1. Cs3CeY3Se8 in R-3m: r²SCAN+rVV10 shifted to the HSE06 gap long-wavelength index of refraction 2.26, ion-clamped dielectric constant 5.09, RI at 589 nm 2.49, optical anisotropy Δn in the long-wavelength limit 0.158, birefringence Δn at 589 nm 0.319, optical absorption edge at 1 μm⁻¹ (direct transitions only) 2.33 eV
2. Rh5IrPt2 in I4/mmm: DFT-r2SCAN product of resistivity and electron mean free path along the least favourable axis 6.05 ×10⁻¹⁶ Ω m²
3. K3BS3 in P2_1/c: r²SCAN+rVV10 electric field gradient (EFG) V_zz at boron nuclei 2.31 ×10²¹ V/m², B quadrupolar asymmetry parameter η_Q 0.07, absolute value of eQV_zz/h at the boron nucleus 2.26 MHz, frequency of the uppermost B NQR line 1.13 MHz
4. LaNiSi in P-6m2: DFT-r2SCAN spectral position of the reflectivity minimum 430 nm, reflectivity at the dip wavelength 39 %
5. La2Ni5Pt5 in Pmmm: DFT-r2SCAN net spin moment 0.00 Bohr magnetons per atom
6. K3NaCr2Cl9 in P-3m1: r²SCAN+U+rVV10 μ_Cr 3.10 Bohr magnetons
7. MnPdAs in P-62m: DFT-r2SCAN mean Bader effective charge Q_B of Mn 1.00 e, mean Bader effective charge Q_B of Pd -0.37 e, mean Bader effective charge Q_B of As -0.62 e
8. YSn in Cmcm: DFT-r2SCAN C44 17.2 GPa, C55 77.1 GPa, C66 34.4 GPa